Computed values

DFT (PBEsol) run on In7AlP8 (R3m) finished: elastic tensor component C13 = 39.17 GPa, elastic tensor component C33 = 129.5 GPa, elastic tensor component C44 = 29.34 GPa, isotropic Poisson ratio (VRH) = 0.291, HV (empirical estimate) = 5.055 GPa, isotropic aggregate VP = 5.009 km/s
DFT (PBEsol) run on NaIrTe2 (P63/mmc, #194) finished: elastic tensor component C13 = 26.72 GPa, elastic tensor component C33 = 49.54 GPa, elastic tensor component C44 = 1.99 GPa, isotropic Poisson ratio (VRH) = 0.381
HISS+SOC run on SrHfP2O8 (P-3, #147) finished: elastic tensor component C13 = 29.16 GPa, elastic tensor component C33 = 89.95 GPa, elastic tensor component C44 = 49.62 GPa, isotropic Poisson ratio (VRH) = 0.248, isotropic aggregate VP = 5.498 km/s, transverse acoustic velocity vT in polycrystalline form = 3.182 km/s
HISS run on CaZnO2 (P3121, #152) finished: elastic tensor component C13 = 78.34 GPa, elastic tensor component C33 = 162.2 GPa, elastic tensor component C44 = 32.52 GPa, isotropic Poisson ratio (VRH) = 0.407, isotropic aggregate VP = 5.975 km/s, transverse acoustic velocity vT in polycrystalline form = 2.368 km/s
DFT (PBEsol) run on KTlS (P3m1) finished: elastic tensor component C13 = 12.59 GPa, elastic tensor component C33 = 27.81 GPa, elastic tensor component C44 = 9.19 GPa, isotropic Poisson ratio (VRH) = 0.293, isotropic aggregate VP = 2.443 km/s, transverse acoustic velocity vT in polycrystalline form = 1.322 km/s
DFT (PBEsol) run on ordered Si1.5Ge1.5N4 (R-3m, #166) finished: elastic tensor component C13 = 91.81 GPa, elastic tensor component C33 = 628.6 GPa, elastic tensor component C44 = 184.1 GPa, isotropic Poisson ratio (VRH) = 0.195, HV (empirical estimate) = 31.59 GPa, isotropic aggregate VP = 10.12 km/s
DFT (PBEsol) run on ordered In0.4Ga0.4Al0.2P (R3m, #160) finished: elastic tensor component C13 = 41.18 GPa, elastic tensor component C33 = 151.8 GPa, elastic tensor component C44 = 35.92 GPa, isotropic Poisson ratio (VRH) = 0.273, HV (empirical estimate) = 6.172 GPa, isotropic aggregate VP = 5.636 km/s
WC run on ordered Cs0.5Rb0.5HI2 (I422, #97) finished: elastic tensor component C13 = 5.77 GPa, elastic tensor component C33 = 11.44 GPa, elastic tensor component C44 = 4.37 GPa, isotropic Poisson ratio (VRH) = 0.277, isotropic aggregate VP = 2.016 km/s, transverse acoustic velocity vT in polycrystalline form = 1.119 km/s
DFT (PBEsol) run on Mn7Ir (I4/mmm) (remark: doubtful) finished: elastic tensor component C13 = 141.0 GPa, elastic tensor component C33 = 349.5 GPa, elastic tensor component C44 = 172.7 GPa, largest local spin magnetic moment μ_spin = 2.298 Bohr magnetons, isotropic Poisson ratio (VRH) = 0.218, isotropic aggregate VP = 5.960 km/s
DFT (PBEsol) run on BeZn4SSe4 (R3m) finished: elastic tensor component C13 = 40.83 GPa, elastic tensor component C33 = 134.3 GPa, elastic tensor component C44 = 28.73 GPa, isotropic Poisson ratio (VRH) = 0.298, isotropic aggregate VP = 4.771 km/s, transverse acoustic velocity vT in polycrystalline form = 2.561 km/s
DFT (PBEsol) run on AgIn2BiI6 (R3, #146) finished: elastic tensor component C13 = 17.98 GPa, elastic tensor component C33 = 23.65 GPa, elastic tensor component C44 = 5.56 GPa, isotropic Poisson ratio (VRH) = 0.416, isotropic aggregate VP = 2.205 km/s, transverse acoustic velocity vT in polycrystalline form = 0.836 km/s
DFT (PBEsol) run on Ta2WAl (P4/mmm, #123) finished: elastic tensor component C13 = 153.3 GPa, elastic tensor component C33 = 309.8 GPa, elastic tensor component C44 = 112.0 GPa, polarization-averaged intraband plasma energy = 3.818 eV, in-plane Drude plasma frequency = 4.138 eV, free-carrier plasma energy in the c direction = 3.078 eV